At the hybrid DFT (HSE06) level, Mg₃RbKGeP₄ (P2) (uniaxially strained by -1.2% along [001]) (remark: without LO-TO splitting) shows a maximum zone-center phonon frequency (no LO-TO splitting) of 380 1/cm.